r²SCAN run on YNiGe3 (space group #65), (100) face, 6.1 Å thick finished: nearest-neighbor distance averaged over all atoms = 2.475 angstrom, height difference between the highest and lowest nuclei in the film = 4.358 angstrom, minimum nearest-neighbour distance = 2.274 angstrom
GGA-PBEsol run on ZnAl3 (space group #12), (010) face, 5.6 Å thick finished: nearest-neighbor distance averaged over all atoms = 2.677 angstrom, height difference between the highest and lowest nuclei in the film = 4.224 angstrom, minimum nearest-neighbour distance = 2.590 angstrom
r²SCAN run on Y3Te2Se (space group #139), (110) face, 8.9 Å thick finished: nearest-neighbor distance averaged over all atoms = 2.861 angstrom, height difference between the highest and lowest nuclei in the film = 6.580 angstrom, minimum nearest-neighbour distance = 2.699 angstrom
r²SCAN run on L12 AuCu3 (space group Pm-3m), (311) surface, 4.5 Å film finished: nearest-neighbor distance averaged over all atoms = 2.486 angstrom, height difference between the highest and lowest nuclei in the film = 3.531 angstrom, minimum nearest-neighbour distance = 2.439 angstrom
r²SCAN run on V2WMo2 (space group #166), (10-11) face, 3.6 Å thick finished: nearest-neighbor distance averaged over all atoms = 2.313 angstrom, height difference between the highest and lowest nuclei in the film = 2.483 angstrom, minimum nearest-neighbour distance = 2.246 angstrom
HSE run on ordered In0.2Ga0.8As0.8Sb0.2 (space group #8), (010) face, 8.2 Å thick finished: nearest-neighbor distance averaged over all atoms = 2.482 angstrom, height difference between the highest and lowest nuclei in the film = 6.974 angstrom, minimum nearest-neighbour distance = 2.423 angstrom
HSE run on magnesium sulfide (space group #136), (001) face, 10.2 Å thick finished: nearest-neighbor distance averaged over all atoms = 2.392 angstrom, height difference between the highest and lowest nuclei in the film = 8.275 angstrom, minimum nearest-neighbour distance = 2.368 angstrom
HSE run on HfV2O6 (space group #12), (110) face, 9.7 Å thick finished: nearest-neighbor distance averaged over all atoms = 1.804 angstrom, height difference between the highest and lowest nuclei in the film = 8.929 angstrom, minimum nearest-neighbour distance = 1.666 angstrom
HSE run on ordered Ga0.5Al0.5As0.25Sb0.75 (space group #8), (010) face, 6.4 Å thick finished: nearest-neighbor distance averaged over all atoms = 2.553 angstrom, height difference between the highest and lowest nuclei in the film = 4.905 angstrom, minimum nearest-neighbour distance = 2.427 angstrom
HSE run on ordered In0.6Al0.4P0.2As0.8 (space group #44), (100) face, 8.3 Å thick finished: nearest-neighbor distance averaged over all atoms = 2.492 angstrom, height difference between the highest and lowest nuclei in the film = 7.069 angstrom, minimum nearest-neighbour distance = 2.337 angstrom
GGA-PBEsol run on VMo, slab model of the (001) surface, approx. thickness: 12 Å, orientation: {100} (parent cubic basis), substitution: Cr for outermost Mo (remark: doubtful) finished: nearest-neighbor distance averaged over all atoms = 2.550 angstrom, vertical distance between the top and bottom atoms = 10.03 angstrom, dNN between a substituted site and the rest of the film = 2.476 angstrom
r²SCAN run on TlCNS (space group #57), (010) face, 16.7 Å thick finished: nearest-neighbor distance averaged over all atoms = 1.731 angstrom, height difference between the highest and lowest nuclei in the film = 15.54 angstrom, minimum nearest-neighbour distance = 1.181 angstrom
GGA-PBEsol run on Zn2GaPN4 (space group I-4), (100) surface, 6.7 Å film finished: nearest-neighbor distance averaged over all atoms = 1.760 angstrom, height difference between the highest and lowest nuclei in the film = 6.448 angstrom, minimum nearest-neighbour distance = 1.584 angstrom
r²SCAN run on SrLa2Sn2 (space group #127), (100) face, 4.5 Å thick finished: nearest-neighbor distance averaged over all atoms = 3.160 angstrom, height difference between the highest and lowest nuclei in the film = 3.267 angstrom, minimum nearest-neighbour distance = 2.948 angstrom
HSE run on scandium(III) telluride (space group #70), (100) face, 4.1 Å thick finished: nearest-neighbor distance averaged over all atoms = 2.729 angstrom, height difference between the highest and lowest nuclei in the film = 3.234 angstrom, minimum nearest-neighbour distance = 2.686 angstrom
HSE run on CsPbBiCl6 (space group #149), (11-20) face, 3.7 Å thick finished: nearest-neighbor distance averaged over all atoms = 2.678 angstrom, height difference between the highest and lowest nuclei in the film = 3.521 angstrom, minimum nearest-neighbour distance = 2.574 angstrom
HSE run on Mg2ZnSSe2 (space group #36), (100) face, 18.5 Å thick finished: nearest-neighbor distance averaged over all atoms = 2.435 angstrom, height difference between the highest and lowest nuclei in the film = 16.68 angstrom, minimum nearest-neighbour distance = 2.358 angstrom
GGA-PBEsol run on PtNi2Cu3 (space group #156), (11-20) face, 7.8 Å thick finished: nearest-neighbor distance averaged over all atoms = 2.416 angstrom, height difference between the highest and lowest nuclei in the film = 6.756 angstrom, minimum nearest-neighbour distance = 2.311 angstrom
r²SCAN run on Pt4AuCu (space group #123), (110) face, 9.8 Å thick finished: nearest-neighbor distance averaged over all atoms = 2.690 angstrom, height difference between the highest and lowest nuclei in the film = 8.222 angstrom, minimum nearest-neighbour distance = 2.604 angstrom
HSE run on NaLuPo2 (space group R-3m), (11-20) surface, 4.4 Å film finished: nearest-neighbor distance averaged over all atoms = 3.030 angstrom, height difference between the highest and lowest nuclei in the film = 2.950 angstrom, minimum nearest-neighbour distance = 2.981 angstrom
GGA-PBEsol run on Ti2NbC, slab model of the (100) surface, ca. 10 Å thick, in the ordered crystal's own setting, outermost Ti sites occupied by Cr finished: nearest-neighbor distance averaged over all atoms = 2.201 angstrom, vertical distance between the top and bottom atoms = 7.681 angstrom, dNN between a substituted site and the rest of the film = 1.964 angstrom
r²SCAN run on RuRh3Co2 (space group #156), (11-20) face, 7.9 Å thick finished: nearest-neighbor distance averaged over all atoms = 2.485 angstrom, height difference between the highest and lowest nuclei in the film = 6.569 angstrom, minimum nearest-neighbour distance = 2.367 angstrom
r²SCAN run on CaPdPtGe2 (space group P4/nmm), (100) surface, 6.5 Å film finished: nearest-neighbor distance averaged over all atoms = 2.586 angstrom, height difference between the highest and lowest nuclei in the film = 4.744 angstrom, minimum nearest-neighbour distance = 2.407 angstrom
r²SCAN run on TiCoSn (space group Pnma), (100) surface, 12.4 Å film finished: nearest-neighbor distance averaged over all atoms = 2.445 angstrom, height difference between the highest and lowest nuclei in the film = 10.79 angstrom, minimum nearest-neighbour distance = 2.329 angstrom